Calculated properties

With HSEsol+SOC, we obtain for tetragonal CaCu₂Sn₂ (P4/nmm) a calculated band gap of 0.00 eV.

Calculations on TaTiVHfS8 (P2/m) with SOGGA11 yield a calculated band gap of 0.00 eV.

Calculations on trigonal Hf₂NbSe₃Te₃ (P3m1) (under biaxial strain of -2% in the (0001) plane) with LDA yield a calculated band gap of 0.00 eV.

With r2SCAN, we obtain for MnOsCo6Ga4 (I4/mmm) (remark: doubtful) a calculated band gap of 0.00 eV.

Calculations on tetragonal Hg₂InLiS₂Se₂ (P-4) (under biaxial strain of +1% in the (001) plane) with HSE03 yield a calculated band gap of 1.35 eV.

With r2SCAN50, we obtain for rhombohedral GaHgSbSe (R3m) a calculated band gap of 2.44 eV.

Calculations on monoclinic BiSbSe₃ (P2₁/m) with evGW@r2SCAN yield a calculated band gap of 0.86 eV.

With HSE06, we obtain for monoclinic S₂Se₂V₅ (C2/m) (+3.6% biaxial strain in (001), no Poisson relaxation) a calculated band gap of 0.00 eV.